Simulation summary

Compound & Symmetry & System & Functional & Remark & Result \\
\hline
AlAuZr & #194 & uniaxial strain ε = -3% along [11$\bar{2}$0] & PET-OMAD-S (machine-learned potential) & - & energy relative to the unstrained cell 8.546 meV/atom; uniaxial stress, positive in tension -5.072 GPa \\
GaAuTi & #216 & - & WC & - & calculated band gap 0.63 eV \\
Zn$_{3}$CdTe$_{2}$Se$_{2}$ & #25 & - & hybrid DFT (HSE06) & - & mean distance from Te to its 4 nearest neighbours 2.680 Å \\
Cd$_{4}$HgSeTe$_{4}$ & #160 & - & PBEsol+D3(BJ) & - & calculated band gap 0.00 eV \\
ZnSc$_{2}$GeO$_{6}$ & #146 & - & DFT (r2SCAN) & - & formation energy -2.77 eV per atom \\
MoSiGe & #153 & external pressure of 3 GPa & optB88-vdW & - & volume 14.5 Å³ per atom \\
MgRh2CuB & P4/mmm & - & DFT-LDA & - & calculated band gap 0.00 eV \\
CaMg$_{2}$BN$_{3}$ & #194 & (0001) biaxial strain, ε$_{∥}$ = -1.5%, ε$_{⊥}$ = 0 & vdW-DF-cx & - & density of states within about 0.4 eV of the Fermi level 0.182 states/eV per atom \\
AgLuOS & #67 & - & DFT (PBEsol) & - & electron effective mass 0.71 electron masses \\
Y$_{3}$MgN & #221 & - & TPSS & - & density of states within about 0.2 eV of the Fermi level 1.118 states/eV per atom \\
Al$_{3}$Ir$_{3}$TiHf$_{2}$Mg$_{3}$ & #44 & (001) in-plane biaxial strain of +0.75% & DFT (PBEsol) & without LO-TO splitting & highest zone-center phonon 383 cm⁻¹ \\
Hg$_{2}$PbZnSeTe$_{3}$ & #25 & - & hybrid DFT (HSE06) & - & lowest optical phonon at the zone centre (negative if imaginary) -32.26 cm⁻¹ \\
Ga$_{2}$MgSc$_{3}$ & #123 & at the lattice parameters of Sc$_{3}$ZnGa$_{2}$ & DFT (PBEsol) & - & lowest optical phonon at the zone centre (negative if imaginary) 116.5 cm⁻¹ \\
Cu$_{2}$YMg$_{2}$ & #139 & at the lattice parameters of Mg$_{2}$YPd$_{2}$ & DFT (r2SCAN) & - & density of states within about 0.2 eV of the Fermi level 0.552 states/eV per atom \\
Nb2N & P63/mmc & - & TM & - & volume 13.5 Å³ per atom \\
Ca3ZnO4 & Pm & - & DFT (PBEsol) & without LO-TO splitting & highest zone-center phonon 510 cm⁻¹ \\
AgCoSc$_{2}$ & #123 & external pressure of 1.5 GPa & DFT (r2SCAN) & - & lattice constant a 3.203 Å; lattice constant c 6.825 Å; density 6.088 g/cm³; mean distance to the nearest neighbour 2.781 Å; shortest distance from Co to its first shell of neighbours 2.721 Å; longest distance from Co to its first shell of neighbours 2.721 Å \\
CoNiCu10 & C2/m & - & r2SCAN+rVV10 & - & magnetic moment 0.16 μB per atom \\
CoSi & #62 & - & DFT (r2SCAN) & - & volume 11.4 Å³ per atom \\
AlTi$_{2}$ & #71 & - & DFT (r2SCAN) & - & density 4.125 g/cm³; mean distance to the nearest neighbour 2.807 Å; lattice constant a 2.951 Å; lattice constant b 3.786 Å; lattice constant c 8.845 Å; mean distance from the Al site to its 12 nearest neighbours 2.858 Å \\
VNbN & #129 & - & AM05 & - & volume 11.4 Å³ per atom \\
CrRb$_{2}$F$_{5}$ & #123 & (001) biaxial strain, ε$_{∥}$ = +4.5%, ε$_{⊥}$ = 0 & DFT (r2SCAN) & - & highest zone-centre vibration of the computed cell 607.8 cm⁻¹; largest spin moment on one atom 2.534 μB; energy relative to the unstrained cell 10.68 meV/atom; mean in-plane stress, positive in tension 1.848 GPa \\
InZnCu & #216 & at the lattice parameters of PtZnIn & DFT (PBEsol) & without LO-TO splitting & highest zone-center phonon 153 cm⁻¹ \\
Mo$_{3}$W$_{4}$Nb$_{2}$ & #164 & - & DFT (PBEsol) & - & formation energy -0.05 eV per atom \\
La$_{2}$CSe & #194 & - & DFT (r2SCAN) & - & calculated smallest direct gap 0.203 eV \\
TiWIrAl3 & Amm2 & - & DFT (r2SCAN) & - & formation energy -0.50 eV per atom \\
CsRb4Cl5 & Immm & - & DFT (PBEsol) & - & static dielectric constant 5.7 \\
trigonal In$_{4}$GaAlN$_{6}$ & P3m1, trigonal & - & DFT (r2SCAN) & - & volume 14.0 Å³ per atom \\
CaBaLi$_{2}$SbAs & #12 & - & MACE-MPA-0 (machine-learned potential) & - & transverse speed of sound in a polycrystal 2.483 km/s; elastic Debye temperature 276.6 K \\
NbFe2 & I4/mmm & - & DFT (PBEsol) & - & bulk modulus 207 GPa \\
ScBa$_{2}$O$_{3}$F & #129 & - & DFT (PBEsol) & - & hole mass (harmonic mean over directions) 2.149 m_e; shear modulus (Hill average) 43.07 GPa; Young's modulus (Hill average) 111.9 GPa; elastic constant C11 163.5 GPa; elastic constant C12 65.43 GPa \\
YPd2Al3 & P6/mmm & - & DFT (r2SCAN) & - & lattice constant a 5.361 Å; lattice constant c 4.205 Å; density 6.072 g/cm³; mean distance to the nearest neighbour 2.691 Å \\